With PBEsol+D3(BJ), we obtain for Ga3Al3P4As2 in Cm (2 + 2 superlattice) a conduction-band effective mass of 0.33 m_0.

With r²SCAN, we obtain for tungsten disulfide (WS2) in P6_3/mmc a conduction-band effective mass of 0.50 m_0.